Simulation summary

When AlMnNi2C (P4/mmm) is calculated with r2SCAN, the mass per unit volume is 6.401 g/cm3, the mean NN distance is 2.055 angstrom, the lattice parameter along the a axis is 3.791 angstrom, the cell parameter along the c axis is 3.814 angstrom and the average of the 2 shortest interatomic distances from the Mn site is 1.907 angstrom.